Simulation summary

Rb3FeF5 (space group P4/mbm, No. 127) by PBE+U → average volume per atom 21.0 Å³ per atom
PdPtSbAs (space group P3m1) by DFT (PBE) → electronic density of states near the Fermi level (within about 0.2 eV) 0.555 states/eV per atom, average v_F 6.081 10⁵ m/s
LiAgTa2O6 (space group R3, No. 146), -1% equibiaxial strain in (0001) by DFT (PBEsol) → calculated minimum direct energy gap 2.148 eV
CoSb6Te2 (space group P-62m, No. 189), external pressure of 4 GPa by DFT-LDA → a-axis lattice constant 8.097 Å, unit cell dimension c 3.737 Å, density ρ 8.177 g/cm3, average nearest-neighbor distance ⟨d_NN⟩ 2.836 Å, shortest Te–X distance (X in the first shell) 3.201 Å, distance from tellurium to the furthest atom in its first coordination sphere 3.221 Å